Task: estimate the DFT (r2SCAN) result for the recoil ejection of H from the surface of hydroxylated β-Ga2O3(010), with 5.8 terminal OH and 5.8 bridging OH per nm² (topmost H, bonded to 1 surface O atom, initial velocity along the outward normal, 1.37 nm² supercell, T = 0 K).
Answer: length of its H-O bond to the surface (before the kick) 0.96 Å, Bader charge of the kicked H (before the kick) 0.64 e and mean Bader charge of the O bonded to it (before the kick) -1.32 e